Computed values

| Compound | Space group | Theory | Remark | Result |
|---|---|---|---|---|
| lithium magnesium nitride Li4MgN2 | R-3m, no. 166 | r2SCAN | - | V/N 9 Å3/atom |
| cadmium beryllium telluride CdBeTe2 | Pca2_1, no. 29 | a search for surface states (r2SCAN+rVV10) | may differ on a face or cut of like energy | calculated extent of unoccupied surface states into the band gap 0.00 eV; calculated extent of occupied surface states into the band gap 0.00 eV; calculated part of the energy gap E_g taken up by surface states 0.00 eV |